* clean (111) surface of palladium, C atom (bonded to O and 2 C, and to Pd of the surface; C-O 1.33 Å, C-C 1.47 to 1.53 Å, C-surface Pd 2.12 Å) of intact adsorbed hexafluoroacetylacetone (enol), at a coverage of 0.95/nm²: r2SCAN on r2SCAN+rVV10 geometries ground-state q$_{Bader}$(C) 0.70 e, Q$_{Bader}$ of C (final state, incl. core-hole charge) -0.38 e, ΔN$_{Bader}$ of the adsorbate (core-hole state minus ground state, overestimates charge transfer) 0.92
* ordered Hf$_{0.5}$Zr$_{0.5}$O$_2$ (space group Pc), La$_\text{Zr}$-Ta$_\text{Hf}$ associate, polar orthorhombic phase, Hf and Zr in alternate (001) planes, charge -1, spin 1/2, about C1 symmetry, nucleus: La with 8 O at 2.25 to 2.93 Å, part of the defect, 3.74 Å from the atom with the most spin: DD-PBE0 on HSE06 geometries N↑ − N↓ in the atom's Voronoi cell 0.001 electrons